DFT results

rev-vdW-DF2 run on Ti2Nb2CN3 (P4mm) finished: density of states within about 0.2 eV of the Fermi level = 0.419 states/eV per atom
DFT (r2SCAN) run on Ba2PdCuN (P4/mmm), chlorine-on-nitrogen substitution, 1 in 6 finished: density of states within about 0.4 eV of the Fermi level = 0.264 states/eV per atom
DFT (r2SCAN) run on half-Heusler ScNiSb, (110) face, 12.8 Å film finished: surface energy = 1.51 J/m2
r2SCAN+rVV10 run on Ba2SrPd4Bi3 (C222) finished: density of states within about 0.4 eV of the Fermi level = 0.455 states/eV per atom